First-principles data

At the RPBE//r2SCAN+rVV10 level, a neutral Se atom on P's site in H-covered InP(001)-2×2 (one H on each dimer, 1.39 nm² cell) (remark: r2SCAN+rVV10 missed its lab check; the dopant has lost some of that site's bonds) shows a segregation energy from the ninth atomic layer to the top atomic layer (a threefold site next to one anion) (negative if favourable) of -0.27 eV.